First-principles data

[vdW-DF2] chalcopyrite GaAgSe2 (remark: doubtful: it includes the strain energy of another functional's geometry): energy of formation = -0.3 eV/atom; vs lab value: formation enthalpy -239.4 kJ/mol (298 K, EMF)
[r2SCAN meta-GGA] Mo3NaSe3 in P6_3/m (remark: doubtful: it includes the strain energy of another functional's geometry): energy of formation = -0.7 eV/atom